DFT results

MgCd4S3TeSe (space group Pm) was studied in DFT-HSE06, where its volume equals 27.6 Å³/atom.

SrMg5Te2Se4 (space group C2) was studied in WC (remark: doubtful: it includes the strain energy of another functional's geometry), where its energy of mixing from SrMg5Te6 and SrMg5Se6 in the C2/m structure equals 23.69 meV/atom.

Within DFT-r2SCAN, a neutral O interstitial in Sr2Zn4GeSi3 (space group P-4m2) (30-atom cell, from the pure elements) is found to have a formation energy of -3.30 eV.

Within DFT-r2SCAN, a (10-10) slab of LaScNi$_2$Ga$_2$ (space group P-3m1) (14.7 Å film) is found to have a mean distance to the nearest neighbour of 2.513 Å, a distance between the film's outermost nuclei of 12.76 Å and a shortest distance between two atoms of 2.291 Å.

Within PBEsol+DMFT, PdAg2GaF6 (space group P-1) is found to have a largest lasting moment of a d shell in the paramagnet of 0.947 μB and a largest instantaneous moment of a d shell of 1.049 μB.

The (110) surface of Fe2HfF8 (space group I-42m) (3.5 Å film) was studied in DFT-PBEsol (remark: doubtful: the cell isn't fully relaxed), where its largest spin moment on one atom equals 3.321 μB.

Within r²SCAN+D3(BJ), substitutional Se on the Sb site in Sr$_3$BSbO$_3$ (space group P6$_3$/mmc) (1 in 6) (remark: doubtful: it includes the strain energy of another functional's geometry) is found to have a substitution energy of 0.01 eV.

A neutral La vacancy in LiLa2SbO6 (space group P21/c) (40-atom cell) was studied in WC, where its calculated widest gap near the Fermi level equals 3.503 eV and its calculated gap between filled and empty levels equals 0.157 eV.

Pd$_{10}$ZnAg (space group C2/m) was studied in r²SCAN+SOC, where its formation energy equals -0.13 eV/atom.

A thin film exposing the (100) face of Mg$_6$AuGa (about 7 Å thick ({110} on the underlying tetragonal axes), with Al for the outermost Mg) was studied in DFT-HSE06, where its calculated band gap equals 0.00 eV.

Within DFT-r2SCAN, Zn$_6$S$_2$TeSe$_3$ (space group P1) is found to have an electron effective mass of 0.14 m_e.

Within DFT-PBEsol, a (11-20) slab of Ti$_2$RhN (space group R-3m) (7.3 Å film) is found to have a density of states within about 0.2 eV of the Fermi level of 0.864 states/eV per atom.

A (001) slab of CoCu$_2$Al$_4$ (space group C2/m) (8.0 Å film) was studied in DFT-HSE06 (remark: doubtful: it includes the strain energy of another functional's geometry), where its surface energy equals 1.02 J/m2.

Ir$_3$Rh (space group P6$_3$/mmc) was studied in DFT-r2SCAN, where its lattice constant a equals 5.435 Å, its lattice constant c equals 8.867 Å, its density equals 19.90 g/cm³, its mean distance to the nearest neighbour equals 2.711 Å and its shortest distance between two atoms equals 2.704 Å.

Ru$_3$IrCo$_3$ (space group P3m1) was studied in PET-OMat-S (machine-learned potential), where its elastic constant C44 equals 108.4 GPa and its Poisson's ratio (Hill average) equals 0.270.

Within GAM, Pb6Se5Te (space group C2/m) (remark: doubtful) is found to have an electron effective mass of 0.15 m_e.

Substitutional Al on the Pt site (next to 12 Pt) in Pt$_7$Pd (space group Fm-3m) (1 in 28) was studied in SevenNet-l3i5 (machine-learned potential), where its substitution energy equals -2.84 eV.

A neutral Ga vacancy defect (site 1 of 5) in Ga$_5$AlP$_5$As (space group P3m1) (48-atom cell, from the pure elements) was studied in MACE-MPA-0 (machine-learned potential), where its formation energy equals 3.11 eV.

Within DFT (LDA), the (110) surface of AuCuSi (space group F-43m) (4.0 Å film) (remark: doubtful: it includes the strain energy of another functional's geometry) is found to have a surface energy of 1.09 J/m2.

Within r²SCAN+rVV10, a neutral native Br interstitial in vanadium dibromide (VBr$_2$) (space group P-3m1) (27-atom cell) (remark: not the ground state) is found to have a calculated widest gap near the Fermi level of 1.210 eV and a calculated gap between filled and empty levels of 0.519 eV.

Within PET-OMat-S (machine-learned potential), Zn substituting for Si (3-fold site) in Yb3Si5 (space group P31m) (1 in 15) is found to have a substitution energy of 0.10 eV.

Substitutional Sb on the Cd site (next to 1 Se and 3 Te) in Cd$_3$ZnSeTe$_3$ (space group Pmm2) (1 in 12) was studied in CAM-B3LYP, where its calculated gap between filled and empty levels equals 3.183 eV, its net spin moment of the cell equals 1 μB and its largest spin moment on one atom equals 0.461 μB.

A (100) slab of Rb$_2$MgClBr$_3$ (space group Immm) (5.0 Å film) was studied in DFT-HSE06, where its electron affinity equals 1.70 eV.

The (010) surface of EuI2 (space group P21/c) (8.1 Å film) was studied in DFT-PBEsol, where its electron affinity equals 2.08 eV.

The (110) surface of ScHfRuCo (space group F-43m) (4.4 Å film) was studied in r²SCAN+rVV10, where its surface energy equals 2.31 J/m2.

The (110) surface of SrY2Te4 (space group Cmcm) (8.3 Å film) was studied in DFT-HSE06, where its mean distance to the nearest neighbour equals 2.980 Å, its distance between the film's outermost nuclei equals 8.642 Å and its shortest distance between two atoms equals 2.858 Å.

Within DFT-PBEsol, substitutional Ge on the Al site (next to 1 N) in In$_6$Al$_2$N$_5$P$_3$ (space group P1) (1 in 4) (remark: doubtful: it relaxed to a cell whose proportions differ from the given one's by over 8%) is found to have a substitution energy of 1.68 eV.

Within DFT-r2SCAN, Ca6Ag16N (space group Im-3m) is found to have a density of states within about 0.4 eV of the Fermi level of 0.354 states/eV per atom.

Within N12, a (001) slab of RhAu$_8$ (space group I4/mmm) (8.1 Å film) is found to have a density of states within about 0.2 eV of the Fermi level of 0.556 states/eV per atom.

Within DFT-HSE06, perovskite caesium calcium hydride (space group Pm-3m) is found to have a lattice constant a of 4.613 Å, a density of 2.978 g/cm³, a mean distance to the nearest neighbour of 2.497 Å and a mean distance from Cs to its 12 nearest neighbours of 3.262 Å. Measurements on it find a = 4.617 Å (cubic perovskite, 298 K, XRD).

Within MACE-MPA-0 (machine-learned potential), CaAg2Ga (space group Pnma) (remark: without LO-TO splitting) is found to have a highest zone-center phonon of 181 cm-1.

Within optB88-vdW, a neutral Se vacancy defect (site 1 of 2) in W$_2$SSe$_2$Te (space group P3m1) (24-atom cell, from the pure elements) (remark: doubtful: it includes the strain energy of another functional's geometry) is found to have a formation energy of 2.73 eV.